Calculated properties

ωB97X-D3(BJ) run on vapor-phase ligand metathesis of Ga(C2H5)3 with Al(CH3)3 giving Ga(C2H5)2(CH3) and Al(C2H5)(CH3)2 finished: r_Ga–C (new bond in product 1) = 1.97 Å, Mayer bond order of the new Ga-C bond in the first product = 1.05, Hirshfeld charge of Ga in the first product = 0.51 e, d(Al–C) of the new bond in the second product = 1.96 Å, Mayer bond order (MBO) of the newly formed Al–C bond in the second product = 1.01, Hirshfeld charge of the aluminum atom in the second product = 0.58 e
ωB97X-D3(BJ) run on gaseous Ga(vinyl)2⁻, singlet, anion of: divinylgallium finished: center-to-ligand Ga-C separation = 2.089 Å, angle subtended at Ga by two C atoms = 96 degrees